Simulation summary

Compound; Case; Method; Remark; Result
V_O+H+F near the interface of amorphous Al2O3 on amorphous In3GaZn2O8; d_int = 0.4 Å (in a-Al2O3, from interface #1); r2SCAN meta-GGA; "one site in one model; this method missed its lab check"; "O-H bond length (charge state +2) 0.974 Å; harmonic O-H stretch wavenumber (charge state +2) 3602 cm-1; anharmonic O-H stretch wavenumber (charge state +2) 3417 cm-1; harmonic O-D stretch wavenumber (charge state +2) 2622 cm-1; anharmonic O-D stretch wavenumber (charge state +2) 2524 cm-1"
Ti on Ga's site with added H near the interface of amorphous Al2O3 on amorphous InGaZnO4; 2.2 Å into the amorphous InGaZnO4 from interface 1; r2SCAN meta-GGA; "one site in one model; this method missed its lab check"; "O-H bond length (charge state +2) 0.984 Å; harmonic O-H stretch wavenumber (charge state +2) 3340 cm-1; anharmonic O-H stretch wavenumber (charge state +2) 3033 cm-1; harmonic O-D stretch wavenumber (charge state +2) 2431 cm-1; anharmonic O-D stretch wavenumber (charge state +2) 2271 cm-1"
near-interface Al_In plus H in an a-HfO2/a-In3GaZn2O8 stack; d_int = 6.9 Å (in a-In3GaZn2O8, from interface #1); r2SCAN meta-GGA; "one site in one model; this method missed its lab check"; "O-H bond length (charge state +1) 0.976 Å; harmonic O-H stretch wavenumber (charge state +1) 3516 cm-1; anharmonic O-H stretch wavenumber (charge state +1) 3270 cm-1; harmonic O-D stretch wavenumber (charge state +1) 2560 cm-1; anharmonic O-D stretch wavenumber (charge state +1) 2430 cm-1"
an O vacancy with added H near the interface of amorphous SiO2 on amorphous InGaZnO4 (model 2); 1.3 Å into the amorphous InGaZnO4 from interface 2; r2SCAN meta-GGA; "one site in one model; the passivant doesn't stay bonded at the defect; its depth differs with its charge; this method missed its lab check"; "O-H bond length (charge state +3) 0.998 Å; harmonic O-H stretch wavenumber (charge state +3) 3068 cm-1; anharmonic O-H stretch wavenumber (charge state +3) 2653 cm-1; harmonic O-D stretch wavenumber (charge state +3) 2234 cm-1; anharmonic O-D stretch wavenumber (charge state +3) 2022 cm-1"
missing O atom with 2 H atoms added, near the boundary of amorphous HfO2 on amorphous In2O3; d_int = 5.4 Å (in a-HfO2, from interface #1); r2SCAN meta-GGA; "one site in one model; the passivant doesn't stay bonded at the defect; this method missed its lab check"; "O-H bond length (charge state +4) 1.024 Å; harmonic O-H stretch wavenumber (charge state +4) 2549 cm-1; harmonic O-D stretch wavenumber (charge state +4) 1856 cm-1"
Si dangling bond (backed by three Si) with added OH near the interface of nitrided SiO2 on Si(001); 1.4 Å from interface 1 on the Si side; r2SCAN meta-GGA; "one site in one model; this method missed its lab check"; "O-H bond length (charge state 0) 0.968 Å; harmonic O-H stretch wavenumber (charge state 0) 3649 cm-1; anharmonic O-H stretch wavenumber (charge state 0) 3414 cm-1; harmonic O-D stretch wavenumber (charge state 0) 2656 cm-1; anharmonic O-D stretch wavenumber (charge state 0) 2532 cm-1"
interstitial hydrogen in amorphous indium gallium zinc oxide (In:Ga:Zn = 1:4:1); charge state q = 0, hydroxyl with r(O–Zn) = 1.89 Å, r(O–Ga) = 2.03, 2.29 Å and r(H···O) = 2.49 Å to the next O; r2SCAN meta-GGA; a learned potential made the glass; "O-H bond length 0.995 Å; Bader charge of H 0.46 e"
Fe on In's site with added H near the interface of amorphous Al2O3 on bixbyite In2O3(001); 3.7 Å into the bixbyite In2O3 from interface 1; r2SCAN meta-GGA; "one site in one model; this method missed its lab check"; "O-H bond length (charge state +1) 0.984 Å; harmonic O-H stretch wavenumber (charge state +1) 3347 cm-1; anharmonic O-H stretch wavenumber (charge state +1) 3067 cm-1; harmonic O-D stretch wavenumber (charge state +1) 2436 cm-1; anharmonic O-D stretch wavenumber (charge state +1) 2289 cm-1"
gaseous Hhfac⁻; doublet, anion of: hexafluoroacetylacetone (enol); ωB97X-D3(BJ); -; "O-H bond length 1.014 Å; C-H bond length 1.089 Å"
an O dangling bond (backed by one Si) with added H near the interface of SiO2 on Si0.75Ge0.25(001) strained to Si; 5.4 Å into the amorphous SiO2 from interface 1; r2SCAN meta-GGA; "one site in one model; this method missed its lab check"; "O-H bond length (charge state 0) 0.963 Å; harmonic O-H stretch wavenumber (charge state 0) 3754 cm-1; anharmonic O-H stretch wavenumber (charge state 0) 3550 cm-1; harmonic O-D stretch wavenumber (charge state 0) 2733 cm-1; anharmonic O-D stretch wavenumber (charge state 0) 2625 cm-1"
a Ge dangling bond (backed by three Ge) with added OH near the interface of Al2O3 on Ge(001); 0.5 Å into the Ge from interface 2, the lower (001) face of Ge against Al2O3; r2SCAN meta-GGA; "one site in one model; this method missed its lab check"; "O-H bond length (charge state 0) 0.992 Å; harmonic O-H stretch wavenumber (charge state 0) 3167 cm-1; anharmonic O-H stretch wavenumber (charge state 0) 2788 cm-1; harmonic O-D stretch wavenumber (charge state 0) 2306 cm-1; anharmonic O-D stretch wavenumber (charge state 0) 2110 cm-1"
near-interface W_Ga plus H in an a-HfO2/a-InGa3Zn2O8 stack; d_int = 1.5 Å (in a-InGa3Zn2O8, from interface #1); r2SCAN meta-GGA; "one site in one model; this method missed its lab check"; "O-H bond length (charge state +4) 0.979 Å; harmonic O-H stretch wavenumber (charge state +4) 3441 cm-1; anharmonic O-H stretch wavenumber (charge state +4) 3164 cm-1; harmonic O-D stretch wavenumber (charge state +4) 2505 cm-1; anharmonic O-D stretch wavenumber (charge state +4) 2359 cm-1"
Sn on Ga's site with added H near the interface of amorphous HfO2 on amorphous InGaZnO4; 2.9 Å into the amorphous InGaZnO4 from interface 1; r2SCAN meta-GGA; "one site in one model; this method missed its lab check"; "O-H bond length (charge state +2) 1.005 Å; harmonic O-H stretch wavenumber (charge state +2) 2913 cm-1; anharmonic O-H stretch wavenumber (charge state +2) 2461 cm-1; harmonic O-D stretch wavenumber (charge state +2) 2121 cm-1; anharmonic O-D stretch wavenumber (charge state +2) 1889 cm-1"
a Si dangling bond (backed by three N) with added OH near the interface of Si3N4 on the polar faces of GaN; 1.0 Å into the amorphous Si3N4 from interface 2, the N face, (000-1), of GaN against Si3N4; r2SCAN meta-GGA; "one site in one model; this method missed its lab check"; "O-H bond length (charge state 0) 0.967 Å; harmonic O-H stretch wavenumber (charge state 0) 3653 cm-1; anharmonic O-H stretch wavenumber (charge state 0) 3425 cm-1; harmonic O-D stretch wavenumber (charge state 0) 2660 cm-1; anharmonic O-D stretch wavenumber (charge state 0) 2539 cm-1"
missing O atom with 2 H atoms added, near the boundary of amorphous Al2O3 on amorphous InGa3Zn2O8; d_int = 0.4 Å (in a-Al2O3, from interface #2); r2SCAN meta-GGA; "one site in one model; the passivant doesn't stay bonded at the defect; this method missed its lab check"; "O-H bond length (charge state +4) 0.979 Å; harmonic O-H stretch wavenumber (charge state +4) 3439 cm-1; anharmonic O-H stretch wavenumber (charge state +4) 3172 cm-1; harmonic O-D stretch wavenumber (charge state +4) 2504 cm-1; anharmonic O-D stretch wavenumber (charge state +4) 2363 cm-1"
Si dangling bond (backed by three C) with added OH near the interface of SiO2 on the polar faces of 4H-SiC; 0.8 Å from the SiO2/4H-SiC(0001) Si-face interface (interface 1), on the 4H-SiC side; r2SCAN meta-GGA; "one site in one model; this method missed its lab check"; "O-H bond length (charge state 0) 0.970 Å; harmonic O-H stretch wavenumber (charge state 0) 3605 cm-1; anharmonic O-H stretch wavenumber (charge state 0) 3367 cm-1; harmonic O-D stretch wavenumber (charge state 0) 2624 cm-1; anharmonic O-D stretch wavenumber (charge state 0) 2499 cm-1"